DFT results

Crystal  System  Method  Remark  Result
the reaction CH3CH2OH* → CH3CHOH* + H* on Mo(110) precovered with 10.7 F per nm²  1.12 nm² cell  harmonic transition-state theory on optB88-vdW//rev-vdW-DF2  the same calculation in rev-vdW-DF2 missed its lab check on clean surfaces' barriers; the layer has a lower arrangement that the search missed; the barrier may be too high, as the path starts above the reactants' lowest state; the layer rearranges into a higher form than its reference, and a lower one may exist; any barrier to entering the layer is left out  log10(s_r) at 300 °C, with s_r the reactive sticking coefficient without blocking by the layer -3.8
amorphous In-Ga-Zn oxide (In:Ga:Zn = 2:1:2)  Ga atom (neighbours O at 1.85, 1.85 and 1.87 Å; nearest metal Zn at 2.89 Å; 1.87 Å from the defect) with the most spin in its sphere at an O vacancy (charge +1; the missing O was bonded to 1 In, 1 Ga and 1 Zn; nearest metals Ga at 1.9 Å, Zn at 2.1 Å, Zn at 2.6 Å, In at 3.0 Å and Ga at 3.7 Å)  HSE06 on r²SCAN geometries  a learned potential made the glass; this form is never the stable one in HSE06  spin-up minus spin-down s-electron count in the atomic PAW sphere 0.089 electrons; spin-up minus spin-down p occupancy of the atom's PAW sphere 0.111 electrons; on-site d spin population (PAW sphere) 0.011 electrons